Simulation summary

Crystal & Case & Functional & Remark & Result \\
\hline
clean (0001) facet of Ru & reaction Ru(dmbd)(CO)3 → Ru(dmbd)(CO)3* (between the inhibitors; Ru(dmbd)(CO)3 = tricarbonyl(2,3-dimethylbutadiene)ruthenium) at a full inhibitor layer of butanal (bound by butanal → C4H7O* + ½ H2; 3.8 per nm²), less one molecule per cell,, surface cell area 1.57 nm² & r²SCAN+rVV10 & not checked against measurements; the inhibitors move aside, over an unknown barrier; the top may be a constrained point on the way into the layer & transition-state energy (relative to the separated reactants) 0.10 eV; activation barrier (from the adsorbed state) 1.32 eV \\
amorphous multicomponent oxide with In, Ga and Zn cations in a mole ratio of 1:3:2 & O atom (bonded to 1 In and 3 Zn; 3.34 Å from the defect) at interstitial H (charge -1; as H on metal; nearest metals Zn at 1.7 Å, In at 1.8 Å, Ga at 2.8 Å, In at 3.2 Å and Zn at 3.2 Å) & HSE06 on r²SCAN geometries & such values missed their lab check; a learned potential made the glass; the structure isn't a minimum in HSE06; usually not the lowest form at this charge & quadrupole coupling C_Q of ¹⁷O 1.87 MHz \\
reduced-density amorphous InGaZnO4 (ρ = 5.24 g cm⁻³) & O atom (bonded to 1 In, 2 Ga and 1 Zn; 3.44 Å from the defect) at an O vacancy (charge 0; the missing O was bonded to 2 In and 1 Zn; nearest metals In at 1.6 Å, In at 1.7 Å, Zn at 2.2 Å, Ga at 3.2 Å and Zn at 3.3 Å) & r²SCAN & such values missed their lab check; a learned potential made the glass & quadrupole coupling C_Q of ¹⁷O 4.00 MHz; field-gradient asymmetry η 0.47 \\
HCOO adsorbed on Mo(110) precovered with 2.3 (Cp) per nm² & 1.75 nm² cell & RPBE//rev-vdW-DF2 & the same calculation in rev-vdW-DF2 missed its lab check on clean surfaces & formation energy (against H2O(g), CH4(g) and H2(g)) 1.16 eV \\